Simulation summary

the gas-phase insertion ScBr3 + SiHCl → Sc(SiHBrCl)Br2 | CCSD(T)//ωB97X-D3(BJ) (remark: the same calculation in ωB97M-V missed its lab check on transition metals' reaction enthalpies; a species has a lower isomer; the bond is only partly broken in the product) | heat of reaction ΔH at 298 K: -133.6 kJ mol⁻¹
Br + Ta(CH<sub>3</sub>)<sub>3</sub>Cl<sub>2</sub> → HBr + Ta(CH<sub>2</sub>)(CH<sub>3</sub>)<sub>2</sub>Cl<sub>2</sub> (abstraction, gas phase) | ωB97M-V//ωB97X-D3(BJ) (remark: this method missed its lab check on transition metals' reaction enthalpies) | heat of reaction ΔH at 298 K: 48.7 kJ mol⁻¹ | Gibbs free energy change for the reaction at 100 °C and 1 bar: 33.5 kJ mol⁻¹ | Gibbs free energy change for the reaction at 200 °C and 1 bar: 29.2 kJ mol⁻¹ | Gibbs free energy change for the reaction at 300 °C and 1 bar: 24.8 kJ mol⁻¹ | Gibbs free energy change for the reaction at 400 °C and 1 bar: 20.3 kJ mol⁻¹
vapor-phase ligand metathesis of NbHF<sub>4</sub> with BH<sub>3</sub> giving NbH<sub>2</sub>F<sub>3</sub> and BH<sub>2</sub>F | PW6B95-D3(BJ)//ωB97X-D3(BJ) (remark: not checked against measurements) | heat of reaction ΔH at 298 K: 19.0 kJ mol⁻¹
the gas-phase protolysis RhCl3 + HBr → RhBrCl2 + HCl | CCSD(T)//ωB97X-D3(BJ) (remark: the same calculation in ωB97M-V missed its lab check on transition metals' reaction enthalpies; a ground state's spin is unsure) | heat of reaction ΔH at 298 K: -28.6 kJ mol⁻¹
vapor-phase ligand metathesis of WH<sub>3</sub>(O)F with SiH<sub>4</sub> giving WH<sub>4</sub>(O) and SiH<sub>3</sub>F | PBE0-D3(BJ)//ωB97X-D3(BJ) (remark: not checked against measurements) | heat of reaction ΔH at 298 K: 77.5 kJ mol⁻¹
the gas-phase protolysis Ga(CH3)2Cl + HCl → Ga(CH3)Cl2 + CH4 | r2SCAN-D4//ωB97X-D3(BJ) | heat of reaction ΔH at 298 K: -129.1 kJ mol⁻¹
formation of MoO(OH)Br<sub>2</sub>F from MoO<sub>2</sub>Br<sub>2</sub> and HF via gas-phase addition | PW6B95-D3(BJ)//ωB97X-D3(BJ) (remark: not checked against measurements) | heat of reaction ΔH at 298 K: -8.3 kJ mol⁻¹
gas-phase insertion reaction of SiF<sub>2</sub> with Ti(CH<sub>3</sub>)Cl<sub>3</sub> giving Ti(SiF<sub>2</sub>CH<sub>3</sub>)Cl<sub>3</sub> | PW6B95-D3(BJ)//ωB97X-D3(BJ) (remark: the same calculation in ωB97M-V missed its lab check on transition metals' reaction enthalpies) | heat of reaction ΔH at 298 K: -134.3 kJ mol⁻¹